DFT results

Calculations on ScZnAlO4 [R3m] (-2.4% biaxial strain in the (0001) plane) with PW91 yield a computed min. direct gap of 3.455 eV.